At the r2SCAN0 level, Mg₂Ge₂PSbAs₂ (space group C2) (remark: doubtful: it includes the strain energy of another functional's geometry) shows an alloy formation enthalpy from the C2 parent compounds Mg₂Ge₂PAs₃ and Mg₂Ge₂PSb₃ of 8.517 meV atom⁻¹.